Within optB88-vdW//rev-vdW-DF2, the reaction Al(C2H5)2Cl* → Al(C2H5)2* + Cl* on Al-terminated NiAl(100) (remark: the same calculation in rev-vdW-DF2 missed its lab check) is found to have a reaction barrier measured from the adsorbed reactant of 0.14 eV and an apparent activation energy relative to the gas-phase reactant of -2.00 eV.
RuO(EtCp) adsorbed on Ru(10-15) precovered with 11.8 O per nm² (1.35 nm² cell) was studied in r2SCAN+rVV10//rev-vdW-DF2 (remark: the same calculation in rev-vdW-DF2 missed its lab check on clean surfaces; the layer rearranges into a higher form than its reference, and a lower one may exist; the search may have missed a lower arrangement of the layer), where its formation energy w.r.t. Ru(s) + CH4(g) + H2O(g) + H2(g) equals 8.00 eV.
Within HSE06, a Li_Ga-Zn_Ga pair in alpha-GaN (net spin moment: 1 μB for charge -2, 0 μB for charge -3) (remark: the pair isn't bound at some charges; such values missed their lab check) is found to have a relaxation energy in charge state -2, from the equilibrium geometry of charge state -3 of 0.62 eV, a S (q = -2, from the q = -3 geometry) of 15, an effective vibrational quantum ħΩ at charge -2 along the generalized coordinate Q between charge states -2 and -3 of 36 meV, a relaxation energy in charge state -3, from the equilibrium geometry of charge state -2 of 0.73 eV, a S (q = -3, from the q = -2 geometry) of 16 and an effective vibrational quantum ħΩ at charge -3 along the generalized coordinate Q between charge states -2 and -3 of 42 meV.
Within BEEF-vdW on rev-vdW-DF2 geometries, an ordered monolayer of the amine C4H11N (R-NH2 → RNH2*, R = butyl) on bare rutile TiO2(110) (2.61 molecules per nm², 1 per cell) (remark: not checked against measurements; sensitive to the slab's thickness) is found to have a per-molecule reaction energy ΔE_r (from the uncoated surface and gaseous reactant, ΔE_r < 0 favorable) of -1.21 eV.
cleavage of SiF3-SiH2PH2 at its Si-Si bond by OH⁻ in water, as a cluster model for phosphorus-doped silicon (3 extra explicit H2O, [etchant] = 1 M, associative pathway) was studied in ωB97M-V/C-PCM//B3LYP-D4 (remark: this method missed its lab check; in ωB97M-V/SMD it lies below a neighboring minimum, so is no barrier from that side), where its ΔG‡ of TS3 (step with 2 H transfers) with respect to the separated reactants at 25 °C equals -22.5 kJ mol⁻¹.
Within harmonic transition-state theory on optB88-vdW//rev-vdW-DF2, cleavage of AlI3* into AlI2* and I* on CoAl(110) with Al/Co termination and 3.3 preadsorbed I per nm² (surface cell area 0.91 nm²) (remark: the same calculation in rev-vdW-DF2 missed its lab check on clean surfaces' barriers; may be too fast, as any rise to the separated fragments isn't counted) is found to have a log10 of the forward rate constant in s⁻¹ at 200 °C of 10.3, a log10 of the forward rate constant in s⁻¹ at 300 °C of 10.7, a log10 of the forward rate constant in s⁻¹ at 400 °C of 11.0 and a base-10 logarithm of the reaction probability per incident gas molecule at 300 °C, if not blocked by the layer of 0.0.
An O atom (in a molecule with no bond to the surface; bonded to H and Si; accepting an H bond from O, donating an H bond to O) of intact adsorbed SiMe3(OH) on a-SiO2 (4.1 OH/nm²) (surface concentration Γ = 0.69 nm⁻²) was studied in HSE06 ΔSCF on r2SCAN+rVV10 geometries (remark: its lab check passed, but had no case like this; one small patch, and a learned potential made the glass; the surface is metastable, as it has a lower form), where its O 1s BE (vs. E_vac of the adsorbate-free surface, one-point calibration to experiment) equals 537.75 eV and its XPS chemical shift of O 1s from the substrate component equals -0.42 eV.
Within HSE06, the Sb_Si defect in N2OSi2 (Cmc21, orthorhombic) (spin magnetic moments of 1 and 0 μB in charge states -2 and -3, respectively, metastable in charge state -2) (remark: one charge is never the lowest (negative U); the same atoms are lower as another defect) is found to have a triple acceptor level (-3/-2) above E_v of 5.21 eV and a triple acceptor level (-3/-2) below E_c of 1.39 eV.
a wurtzite Al0.67Sc0.33N(0001) film sandwiched between two Mo(110) electrodes under short-circuit boundary conditions (8 cation planes thick, ordered alloy with zigzag chains of the rarer cation, bcc Mo strained to fit the film, single domain, with Si in place of all the outermost cations at its top interface, polarized away from the top interface, planes counted from the interface that the polarization points away from) was studied in r2SCAN+rVV10 (remark: not checked against measurements; an interface reacted), where its polar cation–anion off-centring along the film normal in cation layer 7 equals 0.52 angstrom and its polar cation–anion off-centring along the film normal in cation layer 8 equals 0.55 angstrom.
Within PBE0-D3(BJ)//ωB97X-D3(BJ), the gas-phase dissociative electron attachment e⁻ + SbMe2Ph → SbMe2 + Ph⁻ (remark: not checked against measurements) is found to have a thermodynamic threshold energy at 0 K of 1.97 eV.
Within r2SCAN on HSE06 geometries, a N_O-N_O pair in rutile GeO2 (P42/mnm, tetragonal) (charge +1, spin 1/2, about C1 symmetry, nucleus: Ge with 4 O at 1.78 to 1.91 Å and 2 N at 1.92 Å, 1.92 Å from the atom with the most spin) (remark: this charge is never the stable one) is found to have a nuclear quadrupole coupling constant C_Q of ⁷³Ge of -28.4 MHz and an integrated spin magnetization in the atom's Voronoi volume of 0.001 electrons.
Within DD-RSH-CAM, the Re_Y defect in orthorhombic F3Y (Pnma, orthorhombic) (remark: this charge state isn't settled) is found to have a nearest-neighbour Re–F distance, charge state +1 of 1.94 angstrom, a displacement of Re from the lattice site in charge state +1 of 0.49 angstrom, a nearest-neighbour Re–F distance, charge state 0 of 1.98 angstrom, a displacement of Re from the lattice site in charge state 0 of 0.64 angstrom, a nearest-neighbour Re–F distance, charge state -1 of 2.38 angstrom and a displacement of Re from the lattice site in charge state -1 of 0.08 angstrom.
Within RPBE//rev-vdW-DF2, the reaction Zr(CH3O)(MeCp)(CH3)* → Zr(MeCp)(CH3)* + CH3O* on Si-terminated ZrSi2(021) (axes c < a < b) (remark: this method puts whole depositions too far uphill) is found to have an energy of reaction with all species adsorbed separately of -0.35 eV.
W on Hf's site in HfZrO4 (Pc) (polar orthorhombic phase, Hf and Zr in alternate (001) planes, charge 0, spin 1, about C1 symmetry, nucleus: Hf with 7 O at 2.05 to 2.25 Å, 3.53 Å from the atom with the most spin) was studied in DD-PBE0 on HSE06 geometries (remark: hardly checked against measurements for such a metal; the isotropic part lacks core polarization), where its isotropic hyperfine coupling constant of ¹⁷⁷Hf equals 5.50 MHz and its dipolar ¹⁷⁷Hf hyperfine coupling constant T (A∥ = a_iso + 2T) equals 0.34 MHz.
the gas-phase ligand exchange Mo((CH3)3CN)2(N(CH3)2)2 + BH3 → MoH((CH3)3CN)2(N(CH3)2) + BH2N(CH3)2 was studied in ωB97M-V//ωB97X-D3(BJ) (remark: not checked against measurements), where its ΔH_rxn at 298 K equals -119.6 kJ mol⁻¹, its ΔG of reaction at 100 °C and 1 bar equals -124.1 kJ mol⁻¹, its ΔG of reaction at 200 °C and 1 bar equals -126.2 kJ mol⁻¹, its ΔG of reaction at 300 °C and 1 bar equals -128.4 kJ mol⁻¹ and its ΔG of reaction at 400 °C and 1 bar equals -130.8 kJ mol⁻¹.
Within ωB97M-V/SMD//B3LYP-D4, Si–O bond scission in Si(CH3)(OH)2-OH, a molecular model of low-k organosilicate glass, via acidic hydrolysis with H3O⁺ in water (3 extra explicit H2O, [etchant] = 1 M, associative pathway) (remark: this method missed its lab check; in ωB97M-V/SMD it lies below a neighboring minimum, so is no barrier from that side; probably too high, as the hydronium must stay beside the bond) is found to have a G(TS1) − G(separated reactants) for Si–O bond formation with H transfer at 25 °C of 71.7 kJ mol⁻¹ and a free-energy change from the separated reactants to the second transition state (Si–O bond scission accompanied by hydrogen transfer) at 25 °C of 68.8 kJ mol⁻¹.